Calculated properties

At the PBEsol on HSE06 geometries level, a vacancy–magnesium defect pair (VO–MgHf) in hafnia (space group #29) (charge -1, spin 1/2, on the O site with 3 Hf at a mean 2.10 Å, about C1 symmetry, nucleus: O with 4 Hf at 2.06 to 2.25 Å, 5.46 Å from the atom with the most spin) (remark: the electron may be partly the host's own) shows a ¹⁷O isotropic hyperfine coupling constant of -11.6 MHz, an A_dip(¹⁷O) (A∥ = A_iso + 2A_dip) of -1.60 MHz, a quadrupolar coupling constant χ of oxygen-17 of -1.11 MHz and a net spin within the atom's Voronoi cell of 0.012 electrons.

According to r2SCAN on HSE06 geometries, a scandium–aluminum defect pair (ScHf–AlHf) in HZO (space group #7) (polar orthorhombic phase, Hf and Zr in alternate (001) planes, charge -1, spin 1/2, about C1 symmetry, nucleus: O with 1 Sc at 2.04 Å, 1 Zr at 2.11 Å and 1 Hf at 2.16 Å, 2.81 Å from the atom with the most spin) (remark: this charge is never the stable one; in a test radical the isotropic part was over 25% off the all-electron value) has a ¹⁷O isotropic hyperfine coupling constant of -10.3 MHz and an A_dip(¹⁷O) (A∥ = A_iso + 2A_dip) of -7.61 MHz.

According to PBEsol on HSE06 geometries, Y on Zr's site next to Y on Zr's site in monoclinic ZrO2 (space group P21/c) (charge -1, spin 1/2, about C1 symmetry, nucleus: O with 2 Zr at 2.00 to 2.10 Å and 1 Y at 2.18 Å, 2.86 Å from the atom with the most spin) (remark: this charge is never the stable one) has a ¹⁷O isotropic hyperfine coupling constant of -3.25 MHz, an A_dip(¹⁷O) (A∥ = A_iso + 2A_dip) of -6.57 MHz, a quadrupolar coupling constant χ of oxygen-17 of 1.40 MHz and a net spin within the atom's Voronoi cell of 0.042 electrons.

According to r2SCAN on HSE06 geometries, a fluorine–sulfur defect pair (F_i–S_O) in low quartz (silica) (charge 0, spin 1/2, about C1 symmetry, nucleus: O with 2 Si at 1.61 Å, 3.26 Å from the atom with the most spin) (remark: in a test radical the isotropic part was over 25% off the all-electron value) has a ¹⁷O isotropic hyperfine coupling constant of -3.91 MHz and an A_dip(¹⁷O) (A∥ = A_iso + 2A_dip) of -1.24 MHz.

According to r2SCAN on HSE06 geometries, yttrium replacing zirconium (YZr) in zircon-type ZrSiO4 (charge 0, spin 1/2, about C1 symmetry, nucleus: O with 1 Si at 1.60 Å, 1 Zr at 2.16 Å and 1 Y at 2.37 Å, 2.46 Å from the atom with the most spin) (remark: the defect's images may have set the spin's place; in a test radical the isotropic part was over 25% off the all-electron value) has a ¹⁷O isotropic hyperfine coupling constant of -7.98 MHz and an A_dip(¹⁷O) (A∥ = A_iso + 2A_dip) of -14.5 MHz.

At the DD-PBE0 on HSE06 geometries level, a nitrogen–gallium defect pair (NO–GaAl) in alpha-aluminum oxide (space group #167) (charge 0, spin 1/2, about C1 symmetry, nucleus: O with 4 Al at 1.86 to 1.97 Å, 2.83 Å from the atom with the most spin) shows a ¹⁷O isotropic hyperfine coupling constant of -3.72 MHz, an A_dip(¹⁷O) (A∥ = A_iso + 2A_dip) of -2.43 MHz, a quadrupolar coupling constant χ of oxygen-17 of 2.36 MHz and a net spin within the atom's Voronoi cell of 0.012 electrons.

According to PBEsol on HSE06 geometries, a silicon–gallium defect pair (SiGe–GaGe) in tetragonal germania (charge 0, spin 1/2, about Cs symmetry, nucleus: O with 1 Si at 1.84 Å, 1 Ge at 2.05 Å and 1 Ga at 2.08 Å, with the most spin) has a ¹⁷O isotropic hyperfine coupling constant of -16.2 MHz, an A_dip(¹⁷O) (A∥ = A_iso + 2A_dip) of -52.7 MHz, a quadrupolar coupling constant χ of oxygen-17 of -0.69 MHz and a net spin within the atom's Voronoi cell of 0.350 electrons.

At the HSE06 hybrid DFT level, B on Si's site next to N on O's site in HfSiO4 (space group I41/amd) (charge -1, spin 1/2, about Cs symmetry, nucleus: O with 1 Si at 1.62 Å and 2 Hf at 2.11 to 2.25 Å, 2.86 Å from the atom with the most spin, mean of 2 alike) shows a ¹⁷O isotropic hyperfine coupling constant of -2.20 MHz, an A_dip(¹⁷O) (A∥ = A_iso + 2A_dip) of -1.44 MHz, a net spin within the atom's Voronoi cell of 0.007 electrons and a p-orbital spin population in the atom's PAW sphere of 0.005 electrons.